Calculated properties

In8NiSc2 (P4/mmm) / HSE06 hybrid DFT / electronic DOS in a window of about ±0.4 eV centered on the Fermi energy 0.325 states/eV per atom